Calculated properties

When AuAlO₂ (P4/mmm, no. 123) is calculated with MACE-MPA-0 (machine-learned potential) (remark: doubtful: it includes the strain energy of another functional's geometry), the formation energy per atom is -1.19 eV per atom.

We ran PBE on TiVSiGe (Pmm2, no. 25) (+1.2% equibiaxial strain in (001)) and found that its near-Fermi-level density of states (DOS, window half-width ≈ 0.2 eV) is 0.635 states/eV per atom, its strain energy is 3.391 meV/atom and its mean biaxial stress (tension positive) is 3.203 GPa.

We ran rev-vdW-DF2 on Cu₂PBr (P-6m2, no. 187) and found that its near-Fermi-level density of states (DOS, window half-width ≈ 0.4 eV) is 0.367 states/eV per atom.

When TiNiGe₂ (Pmn2₁, no. 31) (-0.75% equibiaxial strain in (001)) is calculated with SCAN, the near-Fermi-level density of states (DOS, window half-width ≈ 0.2 eV) is 0.446 states/eV per atom.